DFT results

monoclinic CdMg2Te3 (Cc), temperature: 300, mass of: Cd, mass: 24.3 by Boltzmann equation in r²SCAN+rVV10, with Cd's mass set to 24.3 → directionally averaged κL at 300 K from the r2SCAN phonon BTE with one element's mass altered 8.86 W/m·K, r2SCAN Boltzmann-transport lattice thermal conductivity κl along the best-conducting direction at 300 K after mass substitution on one element 9.31 W/m·K, smallest principal component of the lattice thermal conductivity tensor at 300 K from the Boltzmann transport equation with r²SCAN and a modified mass for one element 8.46 W/m·K, lattice thermal conductivity anisotropy κ_max/κ_min at 300 K with one element's mass changed (BTE, r2SCAN) 1.10, isotopically pure average lattice thermal conductivity at 300 K (r2SCAN, BTE, one element's mass changed) 9.07 W/m·K, mean phonon Γ/ω at 300 K (r2SCAN BTE, atomic mass of one species altered) 1.33 %
Sr2Rh6P5 (I4/mmm) by r2SCAN → rigidity modulus 51 GPa, modulus of elasticity 132 GPa
NbVW2 (Immm) by r2SCAN → rigidity modulus 70 GPa, modulus of elasticity 192 GPa
tetragonal Co4Mn3Ge (I4/mmm) by r2SCAN (remark: the magnetic order is undecided) → largest local moment 3.77 Bohr magnetons, saturation magnetic polarisation Js 1.00 T, abs((N_↑ − N_↓)/(N_↑ + N_↓)) at EF 9 %
orthorhombic CoMn2B2 (Cmmm), (111) slab by r2SCAN → WF 4.8 eV
monoclinic InMgAgTe3 (Cm) by G0W0@r²SCAN (with r²SCAN's spin-orbit coupling added) → calculated G0W0+SOC direct band gap 1.35 eV, calculated difference between the direct and fundamental band gaps (G0W0+SOC) 0.00 eV
orthorhombic HgZr3O (Cmcm) by r²SCAN+rVV10 → total magnetic moment per atom 0.0 μ_B/atom
BiBO3 (P21/c) by r²SCAN+rVV10 → rigidity modulus 35 GPa, modulus of elasticity 90 GPa
tetragonal Bi2O2Se (I4/mmm) by HSE06 → calculated direct gap Eg^dir 2.19 eV
orthorhombic Al2Sr2O5 (Pbca) by Boltzmann equation in r²SCAN → fractional contribution of intermode tunnelling to κph at T = 300 K from the phonon Boltzmann equation in r2SCAN 18.93 %, mean ratio of phonon line width to phonon frequency at 300 K (DFT-BTE, r2SCAN) 2.43 %
rhombohedral Bi3Sn9Ba4 (R3m) by r²SCAN+rVV10 → rigidity modulus 16 GPa, modulus of elasticity 43 GPa
triclinic Ru2Cd3O9 (P-1) by r2SCAN → total magnetic moment per atom 0.0 μ_B/atom